Formula; Symmetry; Theory; r2SCAN electronic dielectric constant; measured
hexagonal KF (potassium fluoride); P63/mmc, hexagonal; r²SCAN; 1.95; KF (Fm-3m): electronic permittivity 1.85 (square of refractive index)